Q: What does HSE06 give for CaYAu2Li2 [Cm]?
A: The computed bandgap energy is 0.00 eV.